Calculated properties

According to optPBE-vdW, FeCoPd<sub>4</sub>Ni<sub>5</sub> (space group #8) (remark: doubtful: it includes the strain energy of another functional's geometry) has an excess enthalpy over a mechanical mixture of C2/m Co<sub>2</sub>Pd<sub>4</sub>Ni<sub>5</sub> and C2/m Fe<sub>2</sub>Pd<sub>4</sub>Ni<sub>5</sub> of -3.524 meV/atom.